Simulation summary

the reaction Ru(dmpd)2* → Ru(CH3C(CH)CHC(CH2)CH3)(dmpd)* + H* on Ru(10-15) precovered with 5.9 O per nm², 1.69 nm² cell, dmpd: 2,4-dimethylpentadienyl
functional: optB88-vdW//rev-vdW-DF2
remark: the same calculation in rev-vdW-DF2 missed its lab check on clean surfaces' barriers; the layer rearranges into a higher form than its reference, and a lower one may exist; the search may have missed a lower arrangement of the layer; it binds differently on the clean surface
ΔΔE_TS (covered − clean, each vs. gas phase): 2.20 eV

(101) face of α-cristobalite (SiO2) bearing 4.9 single silanols (≡Si–OH) per square nanometre, reaction O-GeH3* + H2O → O-GeH2(OH)* + H2 (co-reactant's ligand exchange; following O-H* + Ge2H6 → O-GeH3* + GeH4; the grafted Ge is bonded to one O of the surface; GeH3 = germyl), in-plane supercell area of 1.63 nm²
functional: transition-state theory on r2SCAN+rVV10
remark: this method missed its lab check on barriers
log10 of the number of barrier crossings per second per free site from the gas at 1 Torr and 100 °C: -12.6
log10 of the number of barrier crossings per second per free site from the gas at 1 Torr and 200 °C: -10.0
log10 of the number of barrier crossings per second per free site from the gas at 1 Torr and 300 °C: -8.3
log10 of the number of barrier crossings per second per free site from the gas at 1 Torr and 400 °C: -7.1
log10 of the rate constant (s⁻¹) for reaction from the adsorbed state at 100 °C: -10.9
log10 of the rate constant (s⁻¹) for reaction from the adsorbed state at 200 °C: -6.5

InAl3P4 (#215), germanium substituting for indium, chemically ordered alloy
functional: DD-RSH-CAM
remark: this method missed its lab check on levels
ZPL (h⁺ capture at q = 0): 2.25 eV
reorganisation energy λ for hole capture by a centre of charge 0: 0.15 eV
mean phonon energy ħω for hole capture at q = 0: 45 meV
lower bound on the HR factor for hole capture at charge 0: 3.3
classical hole capture barrier (q = 0): 7.51 eV
peak photon energy emitted if hole capture by the 0 charge state is radiative: 2.11 eV

splitting of surface-bound HI into hydrogen and iodine adatoms on the (110) face of molybdenum already carrying 4.5 N(CH3)2 per square nanometer, in-plane cell area 1.12 nm²
functional: rev-vdW-DF2
remark: not checked against measurements; the layer rearranges into a higher form than its reference, and a lower one may exist
reaction energy E_rxn, non-interacting separate adsorbates: -2.38 eV

bond scission in adsorbed Ni(CH2CHCH2)2 yielding Ni(CH2CHCH2)(CH2CHCH)* + H* on the Ni/Si termination of NiSi(010) (Miller indices for b < a < c)
functional: rev-vdW-DF2
remark: this method puts whole depositions too far uphill
reaction energy E_rxn, non-interacting separate adsorbates: -0.02 eV

aminated monoclinic HfO2(001), with 3.8 bridging NH2 and 3.8 bridging OH per nm², F atom (in F5W; bonded to W; accepting an H bond from N, accepting an H bond from O; one of 4 alike) of reacted WF6 (split into F5H2NW (with NH2 from the slab, on Hf and O) and F (on Hf)), coverage 0.95 per nm²
functional: r2SCAN ΔSCF on r2SCAN+rVV10 geometries
remark: its lab check passed, but had no case like this; the surface is metastable, as it has a lower form; other products may be lower
BE(F 1s) relative to E_vac of the surface prior to adsorption (single-line experimental calibration): 689.77 eV

vacant Ga site near the interface of pseudomorphic Al0.5Ga0.5N on GaN(0001), 4.2 Å deep in GaN from interface 2, the N-polar (000-1) face of GaN in contact with Al0.5Ga0.5N, 4-fold N coordinated
functional: HISS
remark: one site in one model; a metastable level in HSE06; the defect moves or rebonds away from this site; the same calculation in HSE06 missed its lab check
energy of the +3/+2 transition level relative to the valence-band edge of GaN: 1.41 eV

α-quartz germanium dioxide (#152), aluminum substituting for germanium complexed with phosphorus substituting for germanium, charge +1, spin 1/2, about C1 symmetry, nucleus: Ge with 4 O at 1.72 to 1.75 Å, 3.48 Å from the atom with the most spin
functional: PBEsol on HSE06 geometries
remark: HSE06, which gave the structure, may spread the hole too far
⁷³Ge NQCC (eQV_zz/h): 9.90 MHz
integrated spin magnetization in the atom's Voronoi volume: -0.002 electrons